{"compound": "a-InGaZnO4 (low density, 5.53 g/cc)", "system": "O atom (bonded to 1 In, 1 Ga and 1 Zn; 3.19 Å from the defect) at an O vacancy holding one H (charge +1; as H on metal; the missing O was bonded to 1 Ga and 3 Zn; nearest metals Ga at 1.9 Å, Zn at 2.1 Å, Zn at 2.7 Å, Zn at 3.3 Å and Zn at 3.4 Å)", "method": "HSE06 on r2SCAN geometries", "remark": "such values missed their lab check; a learned potential made the glass", "¹⁷O C_Q [MHz]": 5.26}
{"compound": "amorphous 2:2:1 indium-gallium-zinc oxide", "system": "O atom (bonded to 2 In and 1 Ga at 1.89 to 2.25 Å), defect-free, quenched sample 6", "method": "HSE06 on r2SCAN geometries", "remark": "such values missed their lab check; a learned potential made the glass", "¹⁷O C_Q [MHz]": 4.67}
{"compound": "amorphous 2:1:2 indium-gallium-zinc oxide", "system": "O atom (bonded to 2 In and 2 Zn; 3.54 Å from the defect) at an O vacancy (charge 0; the missing O was bonded to 2 In and 2 Zn; nearest metals Zn at 1.6 Å, Zn at 1.7 Å, In at 1.9 Å, In at 2.6 Å and Ga at 3.4 Å)", "method": "r2SCAN meta-GGA", "remark": "such values missed their lab check; a learned potential made the glass; the sign means little, as η is near 1", "¹⁷O C_Q [MHz]": -1.09, "EFG asymmetry parameter η": 1}
{"compound": "amorphous In-Ga-Zn oxide (In:Ga:Zn = 1:1:2)", "system": "O atom (bonded to 1 In, 1 Ga and 3 Zn; to 1 In, 1 Ga and 2 Zn without the defect; 3.93 Å from the defect) at an O vacancy (charge 0; the missing O was bonded to 1 In, 1 Ga and 2 Zn; nearest metals Zn at 1.6 Å, In at 1.9 Å, Zn at 2.3 Å, Ga at 2.5 Å and Zn at 3.2 Å)", "method": "r2SCAN meta-GGA", "remark": "such values missed their lab check; a learned potential made the glass; it may ionize in a larger cell; includes a lasting rearrangement of the glass", "¹⁷O C_Q [MHz]": -1.86, "EFG asymmetry parameter η": 0.45}
{"compound": "amorphous 2:1:1 indium-gallium-zinc oxide", "system": "O atom (bonded to 1 Ga and 2 Zn; 3.28 Å from the defect) at interstitial H (charge -1; as a hydroxyl; nearest metals In at 2.4 Å, In at 2.6 Å, Zn at 2.6 Å, In at 2.6 Å and In at 3.3 Å)", "method": "LAK on r2SCAN geometries", "remark": "such values missed their lab check; a learned potential made the glass; it may ionize in a larger cell; metals trap two of the electrons, and in HSE06 such forms are almost never as stable as charge +1", "¹⁷O C_Q [MHz]": 4.96}
{"compound": "amorphous 5:1:3 indium-gallium-zinc oxide", "system": "O atom (bonded to 4 In; 2.71 Å from the defect) at an O vacancy (charge 0; the missing O was bonded to 4 In; nearest metals In at 1.8 Å, In at 2.2 Å, In at 2.3 Å, In at 2.5 Å and In at 3.7 Å)", "method": "r2SCAN meta-GGA", "remark": "such values missed their lab check; a learned potential made the glass", "¹⁷O C_Q [MHz]": 2.92, "EFG asymmetry parameter η": 0.38}
{"compound": "In-Ga-O in the amorphous phase (In:Ga at. ratio 3:1)", "system": "O atom (bonded to 2 In and 1 Ga; to 3 In and 1 Ga without the defect; 1.79 Å from the defect) at an O vacancy (charge +2; the missing O was bonded to 3 In; nearest metals In at 2.3 Å, In at 2.5 Å, In at 2.6 Å, In at 2.6 Å and Ga at 3.5 Å)", "method": "LAK on r2SCAN geometries", "remark": "such values missed their lab check; a learned potential made the glass", "¹⁷O C_Q [MHz]": 5.75}
{"compound": "amorphous In-Zn oxide (In:Zn = 5:1)", "system": "O atom (bonded to 3 In; to 4 In without the defect; 3.23 Å from the defect) at interstitial H (charge +1; as a hydroxyl; nearest metals Zn at 2.2 Å, In at 2.5 Å, In at 2.5 Å, Zn at 2.7 Å and In at 2.8 Å)", "method": "LAK on r2SCAN geometries", "remark": "such values missed their lab check; a learned potential made the glass", "¹⁷O C_Q [MHz]": 4.84}
{"compound": "amorphous In-Ga-Zn oxide (In:Ga:Zn = 4:2:3)", "system": "O atom (bonded to 2 In and 2 Ga; 2.92 Å from the defect) at interstitial H (charge -1; as a hydroxyl; nearest metals Ga at 2.3 Å, Zn at 2.5 Å, Zn at 2.5 Å, Zn at 2.5 Å and Ga at 2.6 Å)", "method": "HSE06 on r2SCAN geometries", "remark": "such values missed their lab check; a learned potential made the glass; it may ionize in a larger cell; metals trap two of the electrons, and in HSE06 such forms are almost never as stable as charge +1; the sign means little, as η is near 1", "¹⁷O C_Q [MHz]": 2.54}